Computed values

[r2SCAN] cesium tetrabromopalladate(II) (I4/mmm, no. 139), constrained to the Rb2PdBr4 lattice: low-frequency dielectric constant = 4.4
[r2SCAN] magnesium acetylide (C2/m, no. 12): low-frequency dielectric constant = 12.8
[GAM] Na2CsNbO4 (I-42m, no. 121), constrained to the Na2TlNbO4 lattice: low-frequency dielectric constant = 6.2
[r2SCAN] AgSc2AsSe2 (I-4m2, no. 119), +2% [100] uniaxial strain: low-frequency dielectric constant = 10.1